Calculated properties

compound, symmetry, case, method, result
C6H8N2O2, P21/c, external pressure of 1 GPa, HSE06+D3, maximum first-shell C–neighbour separation r_max 1.473 Å; ΔV/V_0 -6.157 %
NbMoSi2C4, P3m1, -, r2SCAN, density of states N(E) averaged over approximately E_F ± 0.2 eV 0.443 states/eV per atom; G_VRH 88.77 GPa; VRH-averaged elastic modulus E 233.4 GPa; stiffness matrix element C11 367.8 GPa; stiffness matrix element C12 130.8 GPa; stiffness matrix element C13 125.6 GPa
NaMn3O6, C2/m, -, TASK, maximum spin magnetic moment on a single atom 3.409 Bohr magnetons
Zn2CdO3, Cmc21, -, r2SCAN, computed band gap 0.66 eV